formula & space group & case & theory & remark & E$_d$ (any lasting lattice damage) [eV] & threshold displacement energy for Frenkel pair formation (not necessarily involving the struck atom) [eV] \\
\hline
aluminum arsenide & F$\bar{4}$3m, no. 216 & primary Al recoil, primary knock-on atom with 4 bonds to As, initial velocity along [0.34 0.92 -1], 49° from head-on with a bonded neighbor, aimed 1.0 Å wide of the Al atom 3.9 Å ahead, 144-atom system at 0 K & r2SCAN molecular dynamics & not checked against measurements & 9.52 & 9.52 \\